1. rhombohedral CuRhSe₂ in #166: r²SCAN electric field gradient Vzz at Cu -8.61 ×10²¹ V/m², Cu-site field-gradient asymmetry parameter 0.00, Cu quadrupolar coupling constant CQ (absolute value) 45.8 MHz, highest nuclear quadrupole resonance frequency of copper 22.9 MHz, electric field gradient Vzz at Rh 5.06 ×10²¹ V/m², Rh-site field-gradient asymmetry parameter 0.00